{"formula": "TaPt8", "sg": "I4/mmm", "case": "(001) facet, 7.8 Å film", "xc": "DFT-PBEsol", "work function [eV]": 5.39}
{"formula": "CaMgAgGa", "sg": "F-43m", "case": "(110) facet, 4.9 Å film", "xc": "r2SCAN+SOC", "work function [eV]": 3.07}
{"formula": "Sc3SiN", "sg": "P4/mbm", "case": "(100) surface, 6.0 Å film", "xc": "DFT-r2SCAN", "work function [eV]": 2.68}
{"formula": "CaPdGa2Ge", "sg": "I4mm", "case": "(100) facet, 6.2 Å film", "xc": "DFT-HSE06", "work function [eV]": 3.98}
{"formula": "In3AlP4", "sg": "R-3m", "case": "(11-20) facet, 9.5 Å film", "xc": "r2SCAN+D4", "work function [eV]": 4.92}
{"formula": "Zr2RuGe2", "sg": "P4/mbm", "case": "(100) facet, 16.1 Å film", "xc": "r2SCAN+D3(BJ)", "work function [eV]": 3.98}
{"formula": "mitrofanovite Pt3Te4", "sg": "R-3m", "case": "(11-20) facet, 6.0 Å film", "xc": "DFT-PBEsol", "work function [eV]": 4.76}
{"formula": "Co3CuAl4", "sg": "P4/mmm", "case": "(110) facet, 4.0 Å film", "xc": "DFT-r2SCAN", "work function [eV]": 4.79}